Simulation summary

Crystal & Symmetry & Case & Method & Remark & Result \\
\hline
Cl-passivated 2×1 Ge(100) surface with each dimer atom capped by a single Cl & - & one impact of a neutral 25 eV Ar atom, incident along the normal, on a line that passes 0.90 Å from Cl 2.0 Å above the top and 0.65 Å from Ge at the top, slab at 0 K, depths below the host's highest atom, negative above it & r2SCAN molecular dynamics & one trajectory, not a mean & ΔE$_{pot}$ at 221.8 fs 12.61 eV; ΔE$_{pot}$ at 515.8 fs 8.82 eV \\
amorphous In-Ga-Zn oxide (In:Ga:Zn = 10:1:1) & - & O atom (bonded to 4 In at 2.04 to 2.24 Å), defect-free, quenched sample 6 & r2SCAN with semicore states & such values missed their lab check; a learned potential made the glass & ¹⁷O C_Q -1.35 MHz \\
gaseous GaCl2(iPr-amd) & - & name: dichloro(N,N'-diisopropylacetamidinato)gallium & ωB97X-D3(BJ) & - & ZPVE 6.783 eV \\
the reaction AlH3(N(CH3)3)* → AlH3* + N(CH3)3* on Al/Sc-terminated Al3Sc(111) precovered with 2.5 acac per nm² & - & 2.03 nm² cell, acac: acetylacetonate & optB88-vdW//rev-vdW-DF2 & the same calculation in rev-vdW-DF2 missed its lab check on clean surfaces' barriers; the barrier may be too high, as the path starts above the reactants' lowest state; the clean surface's cell may differ in width & transition-state destabilization relative to the clean surface, both energies referenced to the gas (positive = less stable) 1.26 eV \\
ordered Ga$_{0.125}$Al$_{0.875}$N & Cm, no. 8 & $\mathrm{Ir_{Ga}}$ defect, an ordered alloy, with the pure elements as reservoirs & rev-vdW-DF2 with HSE06 band edges & not checked against measurements & formation energy with the Fermi level at midgap 5.84 eV; q minimizing the formation energy E$_{f}$(q) at E$_{F}$ = E$_{g}$/2 above the VBM 0.00 e \\
Sn at the Σ5 (001) twist GB in fcc Ir & - & most stable site, one solute atom per 0.74 nm² & r²SCAN & - & shortest Sn–Ir interatomic distance involving the solute 2.80 Å; Bader charge on the Sn solute atom 1.11 e; V$_{Vor}$(Sn solute) 16.6 Å^3 \\
baddeleyite (ZrO$_{2}$) & - & $\mathrm{F_{O}}$–$\mathrm{F_{i}}$ complex, charge -1, spin 1/2, on the O site with 3 Zr at a mean 2.09 Å, about C1 symmetry, nucleus: Zr with 6 O at 2.13 to 2.30 Å and 2 F at 2.31 to 2.52 Å, with the most spin & PBEsol on HSE06 geometries & not checked against measurements & e²qQ/h (⁹¹Zr) 40.7 MHz \\
dissociation of adsorbed H$_{2}$ into 2 adsorbed H atoms on Rh(211) at a Cl precoverage of 5.6 nm⁻² & - & 1.07 nm² cell & r2SCAN+rVV10//rev-vdW-DF2 & not checked against measurements; the slab's lower magnetic state isn't used & ΔE$_{rxn}$ (species adsorbed separately) -0.54 eV \\
Cr(C$_{4}$H$_{6}$)(CO)$_{4}$ molecular crystal, where C$_{4}$H$_{6}$ is SMILES C=CC=C & - & molecular crystal, space group P-1, 2 formula units per primitive cell & rev-vdW-DF2 & this method missed its lab check on differences between like compounds; this functional's sublimation energies depend on the pseudopotentials & sublimation energy excluding zero-point and thermal contributions 85.6 kJ/mol; enthalpy of sublimation at 298 K 80.0 kJ/mol; ΔE (crystal → unrelaxed gas-phase molecules) 87.6 kJ/mol; single-molecule energy change on optimisation in vacuo from the solid-state geometry -2.0 kJ/mol \\
amorphous Ga-Zn-O with Ga:Zn = 2:1 & - & Ga atom (neighbours O at 1.82, 1.83, 1.88 and 1.89 Å; nearest metal Zn at 2.85 Å; 3.8 Å from the defect) at interstitial H (charge +1; as a hydroxyl; nearest metals Ga at 2.3 Å, Zn at 2.6 Å, Zn at 2.6 Å, Ga at 3.0 Å and Zn at 3.3 Å) & r²SCAN & not checked against measurements; a learned potential made the glass; without the cell's charged background, about 0.2 eV higher per unit of positive charge; with the core hole its sign may differ & initial-state ΔBE(Ga 1s) vs. the Ga mean in the defect-free film 0.31 eV; change in the atom's initial-state Ga 1s binding energy on introducing the defect 0.30 eV \\
V$_{2}$AlC & P6$_{3}$/mmc, no. 194 & vacancy-mediated migration of Ti, on Al's site, paired with a vacancy of Al & PBEsol on r2SCAN geometries & the same calculation in r2SCAN missed its lab check; diffusion in real samples may be far faster & activation energy of diffusion with equilibrium vacancies, referenced to bulk Al 3.97 eV \\
a-In–Ga–Zn–O with cation ratio In:Ga:Zn = 1:4:1 & - & O atom (bonded to 2 In and 1 Ga; to 2 In and 2 Ga without the defect; 3.78 Å from the defect) at interstitial H (charge -1; as H on metal; nearest metals In at 1.8 Å, In at 3.0 Å, Ga at 3.1 Å, Ga at 3.2 Å and Ga at 3.2 Å) & r²SCAN & not checked against measurements; a learned potential made the glass; usually not the lowest form at this charge; includes a lasting rearrangement of the glass; without the cell's charged background, about 0.2 eV higher per unit of positive charge; with the core hole its sign may differ & initial-state ΔBE(O 1s) vs. the O mean in the defect-free film -0.40 eV; change in the atom's initial-state O 1s binding energy on introducing the defect -0.22 eV \\